Calculated properties

Formula & Symmetry & Case & Theory & Result \\
\hline
TiGeO4 & C2/m & (100) surface, 14.0 Å film & GGA-PBEsol & theoretical minimum direct band gap 2.357 eV \\
InGa$_{3}$Al$_{2}$N$_{6}$ (indium gallium aluminum nitride) & P31m & (10$\bar{1}$0) slab, 14.5 Å thin film & GGA-PBEsol & theoretical minimum direct band gap 1.871 eV \\
SrThBr6 & Pmma & sheet, 1 layer & HISS & theoretical minimum direct band gap 4.302 eV; hole effective mass m$_{h}$* harmonically averaged over directions 0.919 m₀ \\
InAl$_{3}$PAs$_{3}$(11$\bar{2}$0) & P3m1 & 10.1 Å thin film & r²SCAN+D3(BJ) & theoretical minimum direct band gap 1.837 eV \\